Computed values

| Crystal | Case | Theory | Remark | Infrared intensity (per cell, field normal to the surface) [km/mol] |
|---|---|---|---|---|
| amorphous SiO2 surface with 4.1 OH groups per nm² | band of the symmetric Si-Cl stretch of Cl bonded to Si (one mode per cell) at the reacting site after the step O-H* + SiCl4 → O-SiCl3* + HCl, in-plane cell area of 1.5 nm² | r2SCAN+rVV10 | not checked against measurements; one small patch, and a learned potential made the glass; the product may have lower forms; less sure, as it couples to atoms that were held | 14 |